Simulation summary

At the SevenNet-0 (machine-learned potential) level, tetragonal NbCo3Si2 in #123 shows a volume of 12.1 Å³/atom.

According to rev-vdW-DF2, monoclinic AuBiO2 in #11 has an average distance from the Au site to its 2 nearest neighbors of 2.031 Å.

According to PBEsol, rhombohedral LuAP (LuAlO3) in #160 has a formation energy of -3.23 eV/atom.

At the r²SCAN level, tetragonal CdSc2O4 in #111 shows a bulk modulus B of 79 GPa.

At the r2SCAN+D3(BJ)-ATM level, orthorhombic V2Sn in #63 (on the lattice of V2Al) shows a calculated Eg of 0.00 eV.

At the SOGGA level, TiSe2 in R-3m (+1.6% biaxial strain in the (0001) plane) shows an avg. Fermi velocity vF of 3.501 10⁵ m/s.

At the PBEsol+DMFT level, trigonal CoAu4Cu5 in #156 shows a calculated Eg of 0.00 eV.

According to r²SCAN, layered hexagonal MgMoN2 has a formation energy of -1.12 eV/atom.

At the SevenNet-l3i5 (machine-learned potential) level, rhombohedral Mg2GaAl3O8 in #160 (-2.4% biaxial strain in the (10-10) plane) shows a volume of 9.6 Å³/atom.

At the PBEsol level, monoclinic Ga2Al3O8 in #12 (-1.5% uniaxial strain along [100]) shows a density of states within about 0.4 eV of the Fermi energy of 0.377 states/eV per atom, a strain energy per atom of 1.365 meV atom⁻¹ and a tension-positive uniaxial stress of -2.825 GPa.

At the r2SCAN+D3(BJ) level, C18H16N2O4 in P-1 (at 3 GPa) (remark: without LO-TO splitting) shows a highest-frequency Γ mode without LO–TO splitting of 3244 1/cm.

At the BLYP level, cubic AgBGe4N4 in #215 shows a lowest zone-center optical phonon frequency (negative if imaginary) of -52.64 1/cm.

According to rev-vdW-DF2, monoclinic HfSnPt2Se8 in #10 (remark: doubtful: the gap is so narrow that the bands may be crossed or inverted) has a calculated Eg of 0.07 eV.

According to SOGGA, monoclinic Mn6S4SeTe in #8 (remark: not the ground state) has a calculated Eg of 0.00 eV.

According to r²SCAN, cubic CrAg3S4 in #215 (remark: doubtful: it includes the strain energy of another functional's geometry) has a formation energy of -0.25 eV/atom.

At the WC level, InMnRh2 in P4/mmm shows a magnetic moment of 1.06 μB/atom.

At the r²SCAN level, trigonal SrCaAu2Ga2 in #164 shows a volume of 23.2 Å³/atom.

According to AM05, SrNiBr6 in R-3 has a volume of 27.6 Å³/atom.

According to HSE03, tetragonal LiAgAl2Se4 in #121 has a calculated min. direct gap of 2.392 eV.

At the PBEsol level, Be3CdHg3S7 in R3m (+1% uniaxial strain along [0001], other dimensions held) shows a strain energy per atom of 0.931 meV atom⁻¹ and a tension-positive uniaxial stress of 1.605 GPa.

At the PBEsol level, orthorhombic BaEuAg2Cu2Ge4 in #21 (+2% uniaxial strain along [001]) (remark: doubtful) shows a density of states within about 0.2 eV of the Fermi energy of 0.716 states/eV per atom.

At the HSE12 level, orthorhombic chrome carbide (Cr3C2) in #63 (-1.2% uniaxial strain along [010]) shows a density of states within about 0.2 eV of the Fermi energy of 0.342 states/eV per atom, a strain energy per atom of 1.849 meV atom⁻¹ and a tension-positive uniaxial stress of -5.857 GPa.

According to PBEsol, orthorhombic MnCo6Ga6 in #71 has a magnetic moment of 0.61 μB/atom.

At the r²SCAN level, monoclinic Ba2FeCu3Ga10 in #8 (at 2.5 GPa) shows a volume of 18.0 Å³/atom.

According to r2SCAN+rVV10, triclinic C9Fe3O9Te2 in #2 (at 0.5 GPa) (remark: doubtful) has a CBM effective mass of 4.62 m_e.

At the PBEsol level, cubic Ti3SnO in #221 shows a lowest zone-center optical phonon frequency (negative if imaginary) of 132.2 1/cm.

At the optB88-vdW level, IrGa4Al in I4/mcm (remark: doubtful: the average over energy may be far from the value at the Fermi level itself, and can even change the other way) shows a density of states within about 0.4 eV of the Fermi energy of 0.360 states/eV per atom.

At the PET-MAD-S 1.6 (machine-learned potential) level, Sn2Hg2SeTe3 in R-3m (remark: without LO-TO splitting) shows a highest-frequency Γ mode without LO–TO splitting of 135 1/cm.

According to PBEsol, tetragonal CsKNa2Mg4P4 in #107 has a CBM effective mass of 0.19 m_e.

According to GAM, orthorhombic BaMg2Pd in #63 (remark: doubtful: the k-mesh, or the interpolation on it, may be too coarse) has a density of states within about 0.2 eV of the Fermi energy of 0.631 states/eV per atom.

At the PBEsol level, orthorhombic ZrCoNi in #63 shows a lowest zone-center optical phonon frequency (negative if imaginary) of 118.5 1/cm.

At the PET-OMat-S (machine-learned potential) level, In2Ga3P5 in Cm shows a formation energy of -0.33 eV/atom.